rock-salt MgO(001), 8.5 Å film | PBEsol+D3(BJ) | electron affinity: 1.73 eV [observed: MgO (rocksalt, Fm-3m): electron affinity = 0.85 eV (300 K)]
CdHgSe2 (space group Pmn21), (100) surface, 11.0 Å film | DFT (PBE) | electron affinity: 4.68 eV
TiO2(B), (001) surface plane, 12.7 Å film | DFT (PBE) | electron affinity: 4.42 eV [observed: TiO2 (phase not stated): electron affinity = 4 eV]
In2S2Se(100) (space group C2), 19.8 Å film | rVV10 | electron affinity: 5.69 eV